First-principles data

transition-state theory on optB88-vdW//r2SCAN+rVV10 run on amorphous SiO2 with 4.1 OH per 100 Å² of surface, reaction O-H* + Si2H6 → O-SiH2(SiH3)* + H2, 1.45 nm² periodic slab, gas held at 10 Pa (remark: r2SCAN+rVV10 missed its lab check on sticking probabilities; one patch of a glass that a learned potential made; the slab has a lower form) finished: Arrhenius activation energy of the reaction from the adsorbed state (250 °C) = 1.43 eV, log10 of the rate constant of the reaction from the adsorbed state in s⁻¹ (250 °C) = -3.1, log10 of the reverse rate constant in s⁻¹ (250 °C) = -11.5, log10 of the reaction probability per collision (250 °C) = -12.7
transition-state theory on r2SCAN+rVV10 run on clean (0001) facet of Ru, reaction Hf(NMe2)4 → C8H23HfN4* + H* (by C-H scission; Hf(NMe2)4 = tetrakis(dimethylamido)hafnium) at a full inhibitor layer of methanesulfonic acid (bound by MeSO3H → CH3SO3* + ½ H2; 5.7 per nm²), 1.57 nm² periodic slab, gas held at 10 Pa (remark: not checked against measurements; an inhibitor lifts off the surface, over an unknown barrier; includes a rearrangement of the surface; the inhibitors move aside, over an unknown barrier; with estimated vibrations) finished: Arrhenius activation energy of the reaction from the adsorbed state (250 °C) = 0.71 eV, log10 of the prefactor of the reaction from the adsorbed state in s⁻¹ (250 °C) = 8.6, log10 of the rate constant of the reaction from the adsorbed state in s⁻¹ (250 °C) = 1.8, log10 of the reaction probability per collision (250 °C) = -11.6